Simulation summary

1. CsCuS3 in C2/c: r2SCAN with spin–orbit coupling valence-band spin splitting 0.00 meV, linear spin-splitting coefficient for holes 0.00 eV Å, spin-orbit-induced spin splitting in the conduction band 0.00 meV, conduction-band spin-splitting constant α 0.00 eV Å
2. Fr2NaAlH6 in Fm-3m: r2SCAN with spin–orbit coupling valence-band spin splitting 0.00 meV, linear spin-splitting coefficient for holes 0.00 eV Å, spin-orbit-induced spin splitting in the conduction band 0.00 meV, conduction-band spin-splitting constant α 0.00 eV Å
3. HfP2S8 in C2/m, monoclinic: r2SCAN with spin–orbit coupling valence-band spin splitting 0.00 meV, linear spin-splitting coefficient for holes 0.00 eV Å, spin-orbit-induced spin splitting in the conduction band 0.00 meV, conduction-band spin-splitting constant α 0.00 eV Å
4. K2AgP in Cmcm, orthorhombic: r2SCAN with spin–orbit coupling valence-band spin splitting 0.00 meV, linear spin-splitting coefficient for holes 0.00 eV Å, spin-orbit-induced spin splitting in the conduction band 0.00 meV, conduction-band spin-splitting constant α 0.00 eV Å
5. ZnGa2GeN4 in I-42m: r2SCAN with spin–orbit coupling valence-band spin splitting 0.00 meV, spin-orbit-induced spin splitting in the conduction band 0.00 meV
6. BaSiP2 in C2/c, monoclinic: r2SCAN with spin–orbit coupling valence-band spin splitting 0.00 meV, linear spin-splitting coefficient for holes 0.00 eV Å, spin-orbit-induced spin splitting in the conduction band 0.00 meV, conduction-band spin-splitting constant α 0.00 eV Å
7. RbUSbO6 in Imma, orthorhombic: r2SCAN with spin–orbit coupling valence-band spin splitting 0.00 meV, linear spin-splitting coefficient for holes 0.00 eV Å, spin-orbit-induced spin splitting in the conduction band 0.00 meV, conduction-band spin-splitting constant α 0.00 eV Å
8. KS6Br in P-1, triclinic: r2SCAN with spin–orbit coupling valence-band spin splitting 0.00 meV, linear spin-splitting coefficient for holes 0.00 eV Å, spin-orbit-induced spin splitting in the conduction band 0.00 meV, conduction-band spin-splitting constant α 0.00 eV Å
9. Ba2LaAlS5 in Cmc21: r2SCAN with spin–orbit coupling valence-band spin splitting 0.00 meV, spin-orbit-induced spin splitting in the conduction band 0.00 meV
10. Sr4Hf3O10 in I4/mmm: r2SCAN with spin–orbit coupling valence-band spin splitting 0.00 meV, linear spin-splitting coefficient for holes 0.00 eV Å, spin-orbit-induced spin splitting in the conduction band 0.00 meV, conduction-band spin-splitting constant α 0.00 eV Å
11. LaAlV2O8 in P-3m1: r2SCAN with spin–orbit coupling valence-band spin splitting 0.00 meV, linear spin-splitting coefficient for holes 0.00 eV Å, spin-orbit-induced spin splitting in the conduction band 0.00 meV, conduction-band spin-splitting constant α 0.00 eV Å
12. beta-silver gallium oxide: r2SCAN with spin–orbit coupling valence-band spin splitting 110 meV, spin-orbit-induced spin splitting in the conduction band 0.00 meV, conduction-band spin-splitting constant α 0.07 eV Å
13. Rb2AlBr5 in I4mm, tetragonal: r2SCAN with spin–orbit coupling valence-band spin splitting 6 meV, linear spin-splitting coefficient for holes 0.13 eV Å, spin-orbit-induced spin splitting in the conduction band 0.00 meV
14. C3H9N3O3 in P-1, triclinic: r2SCAN with spin–orbit coupling valence-band spin splitting 0.00 meV, linear spin-splitting coefficient for holes 0.00 eV Å, spin-orbit-induced spin splitting in the conduction band 0.00 meV, conduction-band spin-splitting constant α 0.00 eV Å
15. hafnium pentatelluride in Cm, monoclinic: r2SCAN with spin–orbit coupling valence-band spin splitting 190 meV, linear spin-splitting coefficient for holes 3.2 eV Å, spin-orbit-induced spin splitting in the conduction band 96 meV, conduction-band spin-splitting constant α 2.1 eV Å
16. vacancy-ordered double perovskite cesium tellurium chloride: r2SCAN with spin–orbit coupling valence-band spin splitting 0.00 meV, linear spin-splitting coefficient for holes 0.00 eV Å, spin-orbit-induced spin splitting in the conduction band 0.00 meV, conduction-band spin-splitting constant α 0.00 eV Å